DFT results

* abstraction transition state of AlH(CH3)2(g) + F(g) → AlH(CH2)(CH3)(g) + HF(g), doublet reaction channel: ωB97X-D3(BJ) magnitude of the imaginary vibrational frequency 165 cm⁻¹, Al–F distance for the extra bond between the two reactants 2.03 angstrom, Mayer bond order for the additional inter-reactant Al-F bond 0.38, Hirshfeld partial charge summed over the first reactant's atoms 0.11 e, net spin population on the first reactant fragment 0.94
* rock-salt PbSe [Fm-3m], N atom occupying a Se lattice site: DD-RSH-CAM shortest N–Pb bond length, q = -1 2.29 angstrom, off-center distance of the N dopant, charge state -1 0.45 angstrom
* amorphous Ga-Zn oxide (Ga:Zn = 1:1), O atom (bonded to 3 Ga; 3.11 Å from the defect) at an O vacancy holding two H (charge 0; as two H on metals; the missing O was bonded to 2 Ga and 1 Zn; nearest metals Ga at 1.8 Å, Ga at 1.9 Å, Zn at 2.4 Å, Zn at 2.6 Å and Ga at 3.4 Å): r²SCAN (remark: such values missed their lab check; a learned potential made the glass; includes a lasting rearrangement of the glass) ¹⁷O C_Q 5.07 MHz, quadrupolar asymmetry 0.47
* clean GaSb(110), neutral N atom on Sb's site, 1.58 nm² cell: r²SCAN+rVV10 (remark: this method missed its lab check) E(top layer) − E(layer 6) -0.75 eV, segregation energy, 6th atomic layer → 2nd atomic layer (negative = favourable) -0.59 eV, E_seg (layer 6 → layer 3), negative if favorable 0.02 eV, layer-6-to-layer-4 segregation energy, negative values favour segregation -0.10 eV